Calculated properties

Task: estimate the optB88-vdW result for a neutral niobium vacancy (site 1 of 3) in Nb2S3Se [P-6m2] (36-site supercell) (remark: doubtful).
Answer: density of states within about 0.4 eV of the Fermi level 0.700 states/eV per atom

Task: estimate the DFT-PBEsol result for O substituting for N (site 3 of 3) in Hf3Zr2N5 [C2/m] (20% O).
Answer: density of states within about 0.4 eV of the Fermi level 0.329 states/eV per atom

Q: What does revPBE give for NbWS2Te2 [P3m1] (remark: doubtful)?
A: The density of states within about 0.4 eV of the Fermi level is 0.450 states/eV per atom.

Task: estimate the DFT (LDA) result for a neutral silicon vacancy (next to 2 Co, 1 Pd, 1 Ru and 6 Si) in RuCoPd2Si8 [P2/m] (24-site supercell).
Answer: density of states within about 0.4 eV of the Fermi level 0.406 states/eV per atom

Q: What does r2SCAN+D3(BJ)-ATM+SOC give for an indium-for-silicon substitution in WSiC2 [P6_3mc] (1 of 8 replaced)?
A: The density of states within about 0.4 eV of the Fermi level is 0.343 states/eV per atom.

Task: estimate the DFT-PBE result for AlIn3 [I4/mmm] (remark: doubtful).
Answer: density of states within about 0.4 eV of the Fermi level 0.425 states/eV per atom

Q: What does DFT-PBE give for NbWS3Te [P3m1] (under +0.8% of biaxial strain in the (0001) plane (on the ordered crystal's own axes)) (remark: doubtful)?
A: The density of states within about 0.4 eV of the Fermi level is 0.421 states/eV per atom.

Q: What does DFT (LDA) give for P substituting for Se (site 1 of 3) in SnPtSSe3 [P3m1] (1 in 12)?
A: The density of states within about 0.4 eV of the Fermi level is 0.235 states/eV per atom.

Q: What does DFT (LDA) give for Ti2SiGe3 [P2/c]?
A: The density of states within about 0.4 eV of the Fermi level is 0.372 states/eV per atom.

Task: estimate the DFT-PBE result for a neutral palladium vacancy in MgCu2-type BaPd2 (24-site supercell).
Answer: density of states within about 0.4 eV of the Fermi level 0.290 states/eV per atom

Task: estimate the DFT-PBEsol result for HfZrTi2Si4 [Pm].
Answer: density of states within about 0.4 eV of the Fermi level 0.379 states/eV per atom

Task: estimate the DFT-r2SCAN result for a neutral hafnium vacancy (next to 6 Hf, 2 Y and 4 Zr) in YHf2Zr [Pmm2] (32-site supercell).
Answer: density of states within about 0.4 eV of the Fermi level 1.017 states/eV per atom